With ωB97M-V/SMD//B3LYP-D4, we obtain for the second transition state in the aqueous cleavage of the Si-O bond of SiF3-OAs(OH)2 (a cluster model of arsenic-doped oxide) by H3PO4 (3 further explicit waters, etchant at 1 mol/L, associative path; at this point: Si-O forms) a Wiberg bond index (WBI) for the Si-O bond to the departing group of 0.64, a q_IAO(central Si) of 1.98 e, an IAO atomic charge on the departing O atom of -0.96 e and a forming-bond Si–O Wiberg index of 0.09.
With ωB97M-V/SMD//B3LYP-D4, we obtain for the third transition state in the aqueous cleavage of the Si-O bond of Si(OH)2F-OSiH3 (a cluster model of SiO2) by HF (3 further explicit waters, etchant at 1 mol/L, associative path; at this point: Si-O breaks) a Wiberg bond index (WBI) for the Si-O bond to the departing group of 0.22, a q_IAO(central Si) of 2.00 e and an IAO atomic charge on the departing O atom of -0.86 e.
With ωB97M-V/SMD//B3LYP-D4, we obtain for the second transition state in the aqueous cleavage of the Si-O bond of Si(OH)F2-OSiH3 (a cluster model of SiO2) by HCl (3 further explicit waters, etchant at 1 mol/L, its parts already together, associative path; at this point: Si-O breaks and H transfer) a Wiberg bond index (WBI) for the Si-O bond to the departing group of 0.21, a q_IAO(central Si) of 1.86 e and an IAO atomic charge on the departing O atom of -0.88 e.
Calculations on the first intermediate in the aqueous cleavage of the Si-O bond of Si(OH)2-O in the ring Si(OH)2O(SiH2O)2 (a cluster model of strained SiO2) by H3PO4 (3 further explicit waters, etchant at 1 mol/L, associative path; at this point: adduct) with ωB97M-V/SMD//B3LYP-D4 yield a Wiberg bond index (WBI) for the Si-O bond to the departing group of 0.67, a q_IAO(central Si) of 1.86 e and an IAO atomic charge on the departing O atom of -1.02 e.
Calculations on the second transition state in the aqueous cleavage of the Si-O bond of Si(OSiH3)F2-OSiH3 (a cluster model of SiO2) by HF2⁻ with NH4⁺ (3 further explicit waters, etchant at 1 mol/L, its parts already together, associative path; at this point: Si-F forms and 3 H transfers) with ωB97M-V/SMD//B3LYP-D4 yield a Wiberg bond index (WBI) for the Si-O bond to the departing group of 0.58, a q_IAO(central Si) of 1.95 e, an IAO atomic charge on the departing O atom of -1.00 e and a forming-bond Si–F Wiberg index of 0.15.
With ωB97M-V/SMD//B3LYP-D4, we obtain for the Si(OH)F₂-OSiH₃ cluster model of SiO₂ at the second transition state of silicon–oxygen bond scission by OH⁻ in aqueous medium (3 further explicit waters, etchant at 1 mol/L, associative path; at this point: Si-O breaks) a Wiberg bond index (WBI) for the Si-O bond to the departing group of 0.14, a q_IAO(central Si) of 2.01 e and an IAO atomic charge on the departing O atom of -1.03 e.
Calculations on the first intermediate in the aqueous cleavage of the Si-O bond of Si(OH)3-OPO(OH)2 (a cluster model of phosphosilicate glass) by HF with H3O⁺ (3 further explicit waters, etchant at 1 mol/L, its parts already together, associative path; at this point: adduct) with ωB97M-V/SMD//B3LYP-D4 yield a Wiberg bond index (WBI) for the Si-O bond to the departing group of 0.50, a q_IAO(central Si) of 1.96 e, an IAO atomic charge on the departing O atom of -0.97 e and a Wiberg bond index (WBI) for the new Si-F bond of 0.52.
With ωB97M-V/SMD//B3LYP-D4, we obtain for the first transition state in the aqueous cleavage of the Si-O bond of SiF-O at a corner of the cage Si4O6, whose other corners bear H (a cluster model of SiO2) by HF2⁻ (3 further explicit waters, etchant at 1 mol/L, associative path; at this point: Si-F forms) a Wiberg bond index (WBI) for the Si-O bond to the departing group of 0.71, a q_IAO(central Si) of 1.99 e, an IAO atomic charge on the departing O atom of -1.01 e and a forming-bond Si–F Wiberg index of 0.08.
Calculations on the fifth transition state in the aqueous cleavage of the Si-O bond of SiF3-OB(OH)3⁻ (a cluster model of borosilicate glass) by water (helped by H3PO4) (3 further explicit waters, etchant at 1 mol/L, associative path; at this point: Si-O breaks) with ωB97M-V/SMD//B3LYP-D4 yield a Wiberg bond index (WBI) for the Si-O bond to the departing group of 0.05, a q_IAO(central Si) of 2.02 e and an IAO atomic charge on the departing O atom of -0.79 e.
Calculations on the second transition state in the aqueous cleavage of the Si-O bond of Si(OH)2(O⁻)-OSiH3 (a cluster model of SiO2 in an alkali) by HF with H3O⁺ (3 further explicit waters, etchant at 1 mol/L, its parts already together, associative path; at this point: H transfer) with ωB97M-V/SMD//B3LYP-D4 yield a Wiberg bond index (WBI) for the Si-O bond to the departing group of 0.40, a q_IAO(central Si) of 1.91 e and an IAO atomic charge on the departing O atom of -0.91 e.
Calculations on the third transition state in the aqueous cleavage of the Si-O bond of SiF3-OSiH3 (a cluster model of SiO2) by acid hydrolysis with H3O⁺ (3 further explicit waters, etchant at 1 mol/L, associative path; at this point: H transfer) with ωB97M-V/SMD//B3LYP-D4 yield a Wiberg bond index (WBI) for the Si-O bond to the departing group of 0.46, a q_IAO(central Si) of 2.04 e and an IAO atomic charge on the departing O atom of -0.89 e.
With ωB97M-V/SMD//B3LYP-D4, we obtain for the third intermediate in the aqueous cleavage of the Si-O bond of Si(OH)3-OSn(OH)3 (a cluster model of a silicate of Sn) by H3PO4 (3 further explicit waters, etchant at 1 mol/L, associative path; at this point: adduct) a Wiberg bond index (WBI) for the Si-O bond to the departing group of 0.61, a q_IAO(central Si) of 1.89 e and an IAO atomic charge on the departing O atom of -0.85 e.